Simulation summary

Q: What does PBEsol at r2SCAN's lattice give for an O–O defect pair (OF–OF) in CaF2 [No. 225] (charge +2, Cs but nearly C2v symmetry)?
A: The length of the defect's O-O bond is 1.234 Å.

Q: What does r2SCAN+rVV10 give for an O atom (in C2H7O3Si; bonded to O and Si) of the adsorbed product of the step O-SiHMe2* + O3 → O-SiMe2(OOOH)* (earlier: SiH2Me2 binds at O-H and loses H as H2) on OH-terminated α-cristobalite SiO2(101) bearing 4.9 single Si–OH groups per square nanometer (coverage 0.61 per nm²) (remark: the product may have lower forms)?
A: The oxygen–oxygen bond length is 1.45 Å, the bond length d(O-Si) is 1.68 Å and the z coordinate relative to the highest non-hydrogen atom of the slab without adsorbate is 2.1 Å.